DFT results

When tetragonal Ca2Pt4Ga3Sb [P-4m2] is calculated with DFT (r2SCAN), the size of the Sb NMR quadrupolar coupling CQ is 145 MHz and the maximum antimony nuclear quadrupole resonance (NQR) frequency is 43.5 MHz.

When monoclinic BaBi [C2/m] is calculated with r2SCAN+rVV10, the size of the Bi NMR quadrupolar coupling CQ is 1024 MHz and the maximum bismuth nuclear quadrupole resonance (NQR) frequency is 171 MHz.

When KAc2NbO6 [C2/m] is calculated with DFT (r2SCAN), the size of the Nb NMR quadrupolar coupling CQ is 72.0 MHz and the maximum niobium nuclear quadrupole resonance (NQR) frequency is 12.0 MHz.

When orthorhombic SrLaAuSe3 [Cmcm] is calculated with r2SCAN+rVV10, the size of the La NMR quadrupolar coupling CQ is 12.0 MHz and the maximum lanthanum nuclear quadrupole resonance (NQR) frequency is 2.55 MHz.

When HfZrNiAs [P21/m] is calculated with DFT (r2SCAN), the size of the Zr NMR quadrupolar coupling CQ is 10.3 MHz, the maximum zirconium nuclear quadrupole resonance (NQR) frequency is 3.07 MHz, the EFG Vzz (Ni) is -4.28 ×10²¹ V/m², the Ni quadrupolar asymmetry parameter ηQ is 0.15, the size of the Ni NMR quadrupolar coupling CQ is 16.8 MHz and the maximum nickel nuclear quadrupole resonance (NQR) frequency is 8.41 MHz.

When Sc4SiCSb [Cmcm] is calculated with DFT (r2SCAN), the size of the Sb NMR quadrupolar coupling CQ is 95.6 MHz and the maximum antimony nuclear quadrupole resonance (NQR) frequency is 28.5 MHz.

We ran DFT (r2SCAN) on tetragonal ordered Sr0.5Ca0.5RhN [P-4m2] and found that its size of the Ca NMR quadrupolar coupling CQ is 0.297 MHz, its maximum calcium nuclear quadrupole resonance (NQR) frequency is 0.064 MHz, its EFG Vzz (Rh) is -13.8 ×10²¹ V/m², its Rh quadrupolar asymmetry parameter ηQ is 0.00, its EFG Vzz (N) is -4.69 ×10²¹ V/m² and its N quadrupolar asymmetry parameter ηQ is 0.10.

When DyMnGe [Pnma] is calculated with DFT (r2SCAN), the size of the Ge NMR quadrupolar coupling CQ is 25.0 MHz and the maximum germanium nuclear quadrupole resonance (NQR) frequency is 4.15 MHz.

We ran DFT (r2SCAN) on KInP2O7 [P21/c] and found that its size of the In NMR quadrupolar coupling CQ is 56.8 MHz and its maximum indium nuclear quadrupole resonance (NQR) frequency is 9.40 MHz.

We ran DFT (r2SCAN) on tetragonal Sc2CoIr3Si4 [P-4m2] and found that its size of the Co NMR quadrupolar coupling CQ is 17.2 MHz and its maximum cobalt nuclear quadrupole resonance (NQR) frequency is 3.68 MHz.

We ran DFT (r2SCAN) on orthorhombic ScCuIn2 [Cmcm] and found that its size of the Cu NMR quadrupolar coupling CQ is 10.1 MHz, its maximum copper nuclear quadrupole resonance (NQR) frequency is 5.45 MHz, its EFG Vzz (In) is 7.70 ×10²¹ V/m², its In quadrupolar asymmetry parameter ηQ is 0.09, its size of the In NMR quadrupolar coupling CQ is 144 MHz and its maximum indium nuclear quadrupole resonance (NQR) frequency is 23.9 MHz.

We ran DFT (r2SCAN) on BiCuMo2O8 [P1] and found that its size of the Cu NMR quadrupolar coupling CQ is 35.5 MHz and its maximum copper nuclear quadrupole resonance (NQR) frequency is 18.3 MHz.

We ran r2SCAN+rVV10 on C13H13ClN4O [P-1] and found that its size of the Cl NMR quadrupolar coupling CQ is 67.9 MHz and its maximum chlorine nuclear quadrupole resonance (NQR) frequency is 34.4 MHz.

We ran DFT (r2SCAN) on orthorhombic ordered Zr0.5Ti0.5Co [Cmcm] and found that its size of the Ti NMR quadrupolar coupling CQ is 2.03 MHz, its maximum titanium nuclear quadrupole resonance (NQR) frequency is 0.416 MHz, its EFG Vzz (Co) is 0.50 ×10²¹ V/m², its Co quadrupolar asymmetry parameter ηQ is 0.57, its size of the Co NMR quadrupolar coupling CQ is 5.07 MHz and its maximum cobalt nuclear quadrupole resonance (NQR) frequency is 1.05 MHz.

When monoclinic Mg2ZrNbN4 [P2/m] is calculated with DFT (r2SCAN), the size of the Nb NMR quadrupolar coupling CQ is 20.3 MHz and the maximum niobium nuclear quadrupole resonance (NQR) frequency is 3.30 MHz.

We ran DFT (r2SCAN) on tetragonal Sc2Ni2Rh4B [I4/mmm] and found that its size of the Ni NMR quadrupolar coupling CQ is 2.27 MHz, its maximum nickel nuclear quadrupole resonance (NQR) frequency is 1.14 MHz, its EFG Vzz (Rh) is -5.91 ×10²¹ V/m², its Rh quadrupolar asymmetry parameter ηQ is 0.51, its EFG Vzz (B) is 0.37 ×10²¹ V/m² and its B quadrupolar asymmetry parameter ηQ is 0.00.

When RbEuMnO3 [Cmcm] is calculated with r2SCAN+U, the size of the Mn NMR quadrupolar coupling CQ is 65.5 MHz and the maximum manganese nuclear quadrupole resonance (NQR) frequency is 18.4 MHz.

We ran r2SCAN+rVV10 on trigonal InZrSe2 [P-3m1] and found that its size of the Zr NMR quadrupolar coupling CQ is 10.6 MHz, its maximum zirconium nuclear quadrupole resonance (NQR) frequency is 3.18 MHz, its EFG Vzz (Se) is 5.48 ×10²¹ V/m² and its Se quadrupolar asymmetry parameter ηQ is 0.00.

We ran DFT (r2SCAN) on orthorhombic CaIrZnIn [Cmc2_1] and found that its size of the Zn NMR quadrupolar coupling CQ is 12.3 MHz, its maximum zinc nuclear quadrupole resonance (NQR) frequency is 3.61 MHz, its EFG Vzz (In) is 7.54 ×10²¹ V/m², its In quadrupolar asymmetry parameter ηQ is 0.53, its size of the In NMR quadrupolar coupling CQ is 141 MHz and its maximum indium nuclear quadrupole resonance (NQR) frequency is 22.9 MHz.

When SrAu3Al2 [Cmcm] is calculated with DFT (r2SCAN), the size of the Al NMR quadrupolar coupling CQ is 3.84 MHz and the maximum aluminum nuclear quadrupole resonance (NQR) frequency is 1.06 MHz.

We ran DFT (r2SCAN) on tetragonal La2RuPdC [P4/mmm] and found that its size of the Ru NMR quadrupolar coupling CQ is 368 MHz, its maximum ruthenium nuclear quadrupole resonance (NQR) frequency is 110 MHz, its EFG Vzz (Pd) is 4.96 ×10²¹ V/m², its Pd quadrupolar asymmetry parameter ηQ is 0.00, its size of the Pd NMR quadrupolar coupling CQ is 79.2 MHz and its maximum palladium nuclear quadrupole resonance (NQR) frequency is 23.8 MHz.

We ran r2SCAN+rVV10 on C4H6ClLiO6 [P-1] and found that its size of the Cl NMR quadrupolar coupling CQ is 3.21 MHz and its maximum chlorine nuclear quadrupole resonance (NQR) frequency is 1.81 MHz.

When tetragonal Sr2Pd4In3Sb [P-4m2] is calculated with DFT (r2SCAN), the size of the Sb NMR quadrupolar coupling CQ is 177 MHz and the maximum antimony nuclear quadrupole resonance (NQR) frequency is 53.0 MHz.

We ran DFT (r2SCAN) on orthorhombic MnCoSi [Pnma] and found that its size of the Co NMR quadrupolar coupling CQ is 23.2 MHz, its maximum cobalt nuclear quadrupole resonance (NQR) frequency is 4.94 MHz, its EFG Vzz (Si) is 2.42 ×10²¹ V/m² and its Si quadrupolar asymmetry parameter ηQ is 0.19.